Crystal	Space group	Functional	Remark	net magnetic moment μ [μB/atom]
Ba1 I6 La1 Na1	P3	r2SCAN+rVV10	-	0.00
Ta22Cd5C22	I4/mmm	r2SCAN	-	0.00
Ac2 Ge1 O6 Zn1	Fm-3m	r2SCAN	-	0.00
Si5 Te3 Th6	R-3m	r2SCAN	-	0.00
Ra2AcTaO6	C2/m	r2SCAN	-	0.00
Al1 Ir1 Li2	F-43m	r2SCAN	-	0.00
Mn3 S2 Se1	Imm2	HSE06+D3	-	0.00
Ge1 In1 S3	R-3	r2SCAN+rVV10	-	0.00
LiUSiO5	Aem2	r2SCAN	-	0.00
Co3 La1 O6	C2/m	r2SCAN+U	-	0.00
H1 Na1 Pd1	P-6m2	r2SCAN	-	0.00
H2 Pb1 Sr1 Yb1	I4mm	r2SCAN	the magnetic order is undecided	0.06
W2Te3O15	R-3c	r2SCAN	-	0.00
Co1 Li1 P1	P4/nmm	r2SCAN	the magnetic order is undecided	0.14
Bi1 F6 Sb1	Pm	r2SCAN	-	0.00
Mg1 Pb1 Pd6	Fm-3m	r2SCAN	-	0.00
ZrH3	Fm-3m	r2SCAN	-	0.00
F6 Hg2 Sn1	P-1	rev-vdW-DF2	-	0.00
Na1 Pd1 Te1	P4/nmm	r2SCAN	-	0.00
In1 O4 V1	I4_1/amd	r2SCAN	-	0.00
Cl3 Lu1	R-3	HSE06+D3	-	0.00
KCaPt2P2	Imm2	r2SCAN	-	0.00
Ta4CoGe	I422	r2SCAN	-	0.00
B4 Fe4 Ga1	Immm	r2SCAN	-	0.78